First-principles data

Q: What does r²SCAN+rVV10 give for a cubic-derived (Fm-3m) HfO2 (111) film with 5 layers of metal ions and vacuum on both sides (O → 2 F substitution, 2 per 44 Å² on each side) (remark: not checked against measurements; the film left that phase as it relaxed, and what it became depends on the search)?
A: The slab excess energy over the bulk crystal and isolated HF and H2O at 0 K, divided by the combined area of both faces is -0.448 J/m², the formation energy relative to bulk monoclinic P21/c and gas-phase HF and H2O at 0 K is 80.0 meV per cation and the absolute vacuum-level difference between the two surfaces is 0.00 eV.